{"formula": "Nb6CrGa", "sg": "Pm-3", "xc": "r²SCAN", "mean spins by Hirshfeld partitioning (Cr) [μB]": 2.43}
{"formula": "TiCoIrZn", "sg": "F-43m", "xc": "r²SCAN", "mean spins by Hirshfeld partitioning (Co) [μB]": 1.12}
{"formula": "tetragonal ScTaFe2", "sg": "No. 123", "xc": "r²SCAN", "remark": "The state that began with all its spins parallel has lost its moments, and lies 21 meV per spin above this order in r2SCAN, which is far less than parallel spins do in the model. So its spins don't follow the model, and none of these values can be relied on", "mean spins by Hirshfeld partitioning (Fe) [μB]": 0.99}
{"formula": "cubic Nb3Fe", "sg": "No. 223", "xc": "r²SCAN", "mean spins by Hirshfeld partitioning (Fe) [μB]": 2.40}
{"formula": "tetragonal MgTiCo2", "sg": "No. 123", "xc": "r²SCAN", "mean spins by Hirshfeld partitioning (Co) [μB]": 1.07}
{"formula": "tetragonal Hf3Fe2Au", "sg": "No. 123", "xc": "r²SCAN", "mean spins by Hirshfeld partitioning (Fe) [μB]": 1.42}
{"formula": "tetragonal Zr4FeSi", "sg": "No. 124", "xc": "r²SCAN", "mean spins by Hirshfeld partitioning (Fe) [μB]": 2.04}
{"formula": "orthorhombic Sc5Mg2Fe2", "sg": "No. 64", "xc": "r²SCAN", "mean spins by Hirshfeld partitioning (Fe) [μB]": 1.93}
{"formula": "hexagonal Sc6FeGa2", "sg": "No. 189", "xc": "r²SCAN", "mean spins by Hirshfeld partitioning (Fe) [μB]": 2.04}
{"formula": "orthorhombic V6CrPt", "sg": "No. 38", "xc": "r²SCAN", "mean spins by Hirshfeld partitioning (Cr) [μB]": 1.46}
{"formula": "HfNbMnFe", "sg": "P4mm", "xc": "r²SCAN", "mean spins by Hirshfeld partitioning (Fe) [μB]": 1.12}
{"formula": "orthorhombic Sc2FeSi2", "sg": "No. 71", "xc": "r²SCAN", "mean spins by Hirshfeld partitioning (Fe) [μB]": 1.86}